crystal & space group & method & result \\
\hline
CaGeTe2 & P4/mmm & r2SCAN+rVV10 & mean electron mass 0.12 m_e \\
Hf$_2$MnCo$_2$ & Immm & r²SCAN & nearest neighbours (Co–Co) 2.36 Å; nearest neighbours (Mn–Co) 2.43 Å; nearest neighbours (Hf–Co) 2.63 Å \\
C7H3NO4Zn & Pna21 & HSE06 & calculated least direct gap 4.64 eV; calculated band gap with spin-orbit coupling 4.64 eV \\
V7Zn & R-3m & r²SCAN & mean Bader basin volume (V) 13.0 Å³; mean Bader basin volume (Zn) 15.7 Å³ \\
Y$_6$InSi$_2$Se$_3$ & C2/m & r2SCAN+rVV10 & electrons per atom (filled shells, Y 4d) 2.0; band centre from the Fermi level (filled shells, Y 4d) -2.68 eV; electrons per atom (filled shells, In 5s) 1.2; band centre from the Fermi level (filled shells, In 5s) -5.52 eV; electrons per atom (filled shells, In 5p) 2.3; band centre from the Fermi level (filled shells, In 5p) -1.34 eV \\
FrAmSe$_4$ & P4/nbm & r2SCAN+rVV10 & plasma frequency 0.81 eV; rms Fermi velocity 1.68 ×10⁵ m/s; resistivity times mean free path 151 ×10⁻¹⁶ Ω m²; lowest plasma frequency 0.06 eV; highest plasma frequency 1.00 eV; resistivity times mean free path along best axis 102 ×10⁻¹⁶ Ω m² \\
CuAlBr$_3$Cl & P1 & r2SCAN+rVV10 & quadrupole coupling size (Al) 0.987 MHz; highest NQR line (Al) 0.277 MHz; field gradient Vzz (Cl) 11.5 ×10²¹ V/m²; field gradient's asymmetry (Cl) 0.77; quadrupole coupling size (Cl) 22.8 MHz; highest NQR line (Cl) 12.4 MHz \\
Sr12Fe8O27 & P-1 & r2SCAN+U & shear modulus 75.2 GPa; Young's modulus 190 GPa; Poisson ratio 0.26; density 5.32 g/cm³; hydrostatic bulk modulus 133 GPa; universal anisotropy index 0.06 \\
Sc$_3$Sb$_2$S & P-3m1 & r²SCAN & energy of formation -1.40 eV/atom \\
LaAuGe & P6$_3$mc & r²SCAN & quadrupole coupling size (Ge) 23.1 MHz; highest NQR line (Ge) 3.85 MHz \\
YZrS$_3$ & Pnma & r²SCAN & shear modulus 46.6 GPa; Young's modulus 120 GPa; Poisson ratio 0.29; density 4.58 g/cm³; hydrostatic bulk modulus 92.5 GPa; universal anisotropy index 1.3 \\
LaAg$_2$O$_4$ & I4$_1$/a & HSE06 & calculated band gap 1.61 eV \\
NiSnS & Pca21 & r²SCAN & nearest neighbours (Ni–S) 2.31 Å; nearest neighbours (Sn–S) 2.53 Å \\
Co4NiGa5 & P4/mmm & r²SCAN & energy of formation -0.22 eV/atom \\
Ac$_3$MnGa$_2$O$_9$ & C2/m & HSE06 & calculated band gap 2.11 eV \\
AgCo(SeO$_4$)$_2$ & C2/m & r2SCAN+U & electrons per atom (filled shells, O 2p) 4.9; band centre from the valence band top (filled shells, O 2p) -3.19 eV \\